(110) Cs2Ni3S4 surface (Fmmm), t_film = 10.1 Å by HISS → electron affinity (EA) 3.0 eV
(100) RbK2OsO4 surface (I-4m2), t_film = 9.5 Å by HSE → electron affinity (EA) 3.7 eV
Rb2Co2NiS4 (Fmmm), (110) surface, 9.8 Å film by r²SCAN+rVV10 → electron affinity (EA) 3.4 eV
(100) K2CdSbH surface (P21/m), t_film = 14.1 Å by LDA → electron affinity (EA) 0.9 eV
(010) In2Ga3P4As surface (Cm), t_film = 6.0 Å by HISS+SOC → electron affinity (EA) 4.6 eV
cadmium iodide (R-3m), 2D form, N = 2 layers by rVV10 → electron affinity (EA) 4.3 eV
(10-10) CsNiI3 surface (P63/mmc), t_film = 13.7 Å by HSE (remark: not the ground state) → electron affinity (EA) 3.0 eV
KAt (Fm-3m), (110) surface, 12.7 Å film by HSE → electron affinity (EA) 2.1 eV
PbSn2Te3 (Immm), (010) surface, 6.3 Å film by r²SCAN → electron affinity (EA) 3.2 eV
HfSnPtSe6, vanadium substituting for tin in a sheet, on 1 of 4 sublattice sites by HISS (remark: doubtful: the cell isn't fully relaxed) → electron affinity (EA) 5.1 eV
(11-20) rock-salt tin(II) telluride surface (Fm-3m), t_film = 17.8 Å by r²SCAN → electron affinity (EA) 4.0 eV; vs experiment: SnTe (cubic, Fm-3m): electron affinity 4.5 eV (298 K)
(001) Ba2CaS3 surface (Immm), t_film = 13.0 Å by GGA-PBEsol → electron affinity (EA) 1.6 eV